First-principles data

According to N12, CaAuSi3 in I4mm has an electronic density of states near the Fermi level (within about 0.2 eV) of 0.263 states/eV per atom. At the MS1 level, PdAg5 in #10 shows an electronic density of states near the Fermi level (within about 0.4 eV) of 0.268 states/eV per atom.